Re2SSe2Te in P-1, triclinic, 2D slab, 1 layer | DFT-LDA | CBM depth below vacuum 4.11 eV
Li5CuO4 in P-1, (100) surface, 6.6 Å film | r2SCAN+D3(BJ) | CBM depth below vacuum 2.84 eV
HgGa4P4Se (11-20) in R3m, rhombohedral, 7.8 Å film | HISS+SOC | CBM depth below vacuum 3.80 eV
yttrium zirconate (010) in C2/m, monoclinic, 9.4 Å film | HSE | CBM depth below vacuum 1.67 eV
lutetium orthovanadate (001) in P2/c, monoclinic, 7.6 Å film | r²SCAN | CBM depth below vacuum 4.92 eV
Li2EuGeS4 in I-42m, (100) surface, 16.2 Å film | GGA-PBEsol | CBM depth below vacuum 4.39 eV
YbCoO3 in Pnma, (001) surface, 10.0 Å film | HSE (remark: 4f levels left out) | CBM depth below vacuum 3.97 eV
BeZnSe2 (010) in Pmc2_1, orthorhombic, 19.8 Å film | DFT-LDA | CBM depth below vacuum 3.65 eV